DFT results

Q: What does HSE06 hybrid DFT give for a silicon vacancy close to the Si(111)/SiO2 interface (d = 1.9 Å into Si from interface 1, 4 bonded Si neighbours) (remark: one site in one model; the carrier is trapped on other atoms nearby)?
A: The net spin moment (charge state -2) is 0.00 μB and the shortest distance across the vacancy, Si-Si (charge state -2) is 2.43 Å.

Task: estimate the HSE06 hybrid DFT result for Si on C's site near the interface of nitrided SiO2 on the polar faces of 4H-SiC (3.1 Å into the 4H-SiC from interface 2, the C face, (000-1), of 4H-SiC against nitrided SiO2, at a site bonded to 4 Si) (remark: one site in one model).
Answer: net spin moment (charge state -2) 0.00 μB, length of the Si atom's shortest bond, to C (charge state -2) 2.124 Å and intrinsic atomic orbital (IAO) charge of the Si atom (charge state -2) 0.24 e